Computed values

Task: estimate the DFT-HSE06 result for CsLa2I5 in C2/m.
Answer: calculated energy band gap 0.0 eV